First-principles data

Task: estimate the r²SCAN+rVV10 result for PbSe2 [Pnnm].
Answer: mean electron effective mass 0.62 electron masses

Task: estimate the r²SCAN+rVV10 result for ErYO₂Br₂ [P4mm].
Answer: mean electron effective mass 0.58 electron masses

Q: What does DFT-r2SCAN give for Na₆O(AsO₄)I [F4̄3m]?
A: The mean electron effective mass is 0.40 electron masses.

Q: What does r²SCAN+rVV10 give for CsCuNpSe₃ [Cmcm]?
A: The mean electron effective mass is 4.00 electron masses.

Task: estimate the r²SCAN+rVV10 result for Rb₂Cu₂PaTe₄ [C2/m].
Answer: mean electron effective mass 1.20 electron masses

Q: What does DFT-r2SCAN give for ordered Ba₀.₅Sr₀.₅La₂O₄ [Pmc2₁]?
A: The mean electron effective mass is 1.10 electron masses.

Q: What does DFT-r2SCAN give for La2TeO6 [P321]?
A: The mean electron effective mass is 1.10 electron masses.

Q: What does DFT-r2SCAN give for NaLiPdO₂ [Imm2]?
A: The mean electron effective mass is 1.20 electron masses.

Task: estimate the DFT-r2SCAN result for Sr₂PtTeO₆ [C2/m].
Answer: mean electron effective mass 2.40 electron masses

Task: estimate the DFT-r2SCAN result for BaCuTeO6 [P312].
Answer: mean electron effective mass 5.60 electron masses

Task: estimate the r²SCAN+U result for Li₂MnIrO₆ [C2].
Answer: mean electron effective mass 12.00 electron masses

Task: estimate the DFT-r2SCAN result for La₂Ta₃O₈S₂ [Pnnm].
Answer: mean electron effective mass 3.60 electron masses

Task: estimate the DFT-r2SCAN result for YVO4 [P4/nbm].
Answer: mean electron effective mass 1.50 electron masses

Task: estimate the r²SCAN+rVV10 result for CuHg₂AlSe₄ [I4̄].
Answer: mean electron effective mass 0.04 electron masses

Q: What does r²SCAN+rVV10 give for K₂NaAsCl₆ [R3̄]?
A: The mean electron effective mass is 0.89 electron masses.

Task: estimate the r²SCAN+rVV10 result for C₂₀H₂₂N₂O₁₀ [P1̄].
Answer: mean electron effective mass 1.80 electron masses